Simulation summary

Ag3 Cd2 Cu1 Se8 Sn2 in C2
functional: HSE06
remark: doubtful: it includes the strain energy of another functional's geometry
mixing enthalpy with respect to I-42m Cu₂CdSnSe₄ and I-42m Ag₂CdSnSe₄: 3.506 meV/atom

Al1 Ni4 Zn1 Zr2 in P-3m1
functional: HISS
near-Fermi-level density of states (DOS, window half-width ≈ 0.2 eV): 0.530 states/eV per atom

K3NbO8 in I-42m, Rb substituting for K (8-fold site), 1 in 12
functional: PET-OMat-S (machine-learned potential)
energy of substitution: 0.08 eV

ordered Mg₀.₅Zn₀.₅MoO₄ in P2
functional: r2SCAN
theoretical bandgap energy: 2.72 eV